* Tl₄SiS₄ (Cc, monoclinic): mBJ calculated band gap in mBJ 2.50 eV; vs experiment: Tl4SiS4 (phase not stated): band gap = 2.2 eV
* Na₂AgAs (Cmcm, orthorhombic): mBJ calculated band gap in mBJ 1.52 eV